Calculated properties

| Compound | Space group | Theory | Remark | Result |
|---|---|---|---|---|
| Ag3Cu3Pt2 | Fmmm | PBEsol | doubtful: the cell and its end members may not have kept one structure | energy of mixing from PtCu3 and PtAg3 in the Pm-3m structure 71.80 meV/atom |
| LiBaAs | P-6m2 | r2SCAN | doubtful: it includes the strain energy of another functional's geometry | formation energy -1.12 eV per atom |